| Formula | Symmetry | System | Theory | Result |
|---|---|---|---|---|
| Pb3Y(111) surface | No. 221 | - | r²SCAN | surface energy 0.41 J/m2 |
| phenakite-type Be2GeO4 | - | - | r²SCAN | αV/3 at 300 K (r2SCAN, full QHA) 3.1 ppm/°C; absolute ratio of negative- to positive-Grüneisen mode contributions to thermal expansion at 300 K, calculated with r²SCAN 7 %; minimum principal CTE α_min at 300 K (r2SCAN) 2.6 ppm/°C; highest linear thermal expansivity over all directions at 300 K from r2SCAN 3.8 ppm/°C |
| ordered Sn0.75Ge0.25O2(110) surface | No. 65 | - | r²SCAN | surface energy 1.38 J/m2 |
| Ga4Se3S | P63/mmc | wavelength: 405, thickness: 500, diameter: 20, bias: 1.2, gap: HSE06, bands: semilocal | a photodiode's simulation (drift-diffusion, with HSE06's gap and AMSET on r2SCAN's bands) | photodiode 3 dB bandwidth 38.56 GHz; quantum efficiency at a wavelength of 405 nm 67 %; bandwidth-efficiency product 25.79 GHz; photodiode saturation current density 6409.2 A/cm² |